When Li4BaBi2 (R-3m) is calculated with DFT (PBEsol), the V/N is 25.3 Å3/atom.
When the (001) surface of LaAuZn2 (Cmcm) (6.8 Å film) is calculated with hybrid DFT (HSE06) (remark: doubtful: it includes the strain energy of another functional's geometry), the surface energy γ is 1.01 J m⁻².
When Sc6AlGaO2 (Fmmm) is calculated with DFT (PBEsol), the bulk modulus is 98 GPa.
We ran DFT-LDA on Bi on the Ti site in NiAs-type TiS (1 in every 18 substituted) and found that its DOS within ~0.4 eV of E_F is 0.685 states/eV per atom.